crystal & case & method & remark & NQCC C_Q for ¹⁷O [MHz] \\
\hline
a-InGaZnO4 & O atom (bonded to 2 In, 1 Ga and 1 Zn; to 1 In, 1 Ga and 1 Zn without the defect; 3.98 Å from the defect) at an O vacancy holding one H (charge +1; as H on metal; the missing O was bonded to 1 In, 1 Ga and 2 Zn; nearest metals Ga at 1.9 Å, In at 2.3 Å, Zn at 2.6 Å, Zn at 3.1 Å and In at 3.6 Å) & HSE06 on r2SCAN geometries & such values missed their lab check; a learned potential made the glass; includes a lasting rearrangement of the glass & 2.56 \\